Computed values

Crystal, Functional, Remark, Log10 of the forward rate constant in s⁻¹ (200 °C), Log10 of the forward rate constant in s⁻¹ (300 °C), Log10 of the forward rate constant in s⁻¹ (400 °C), "Log10 of the backward rate constant in s⁻¹ (300 °C, per site at unit coverages)"
the reaction CCHCHCO* → CCHCHC* + O* on Rh(211), harmonic transition-state theory on r²SCAN+rVV10//rev-vdW-DF2, the same calculation in rev-vdW-DF2 missed its lab check on barriers; the slab's lower magnetic state isn't used, 2.9, 4.6, 5.8, 2.1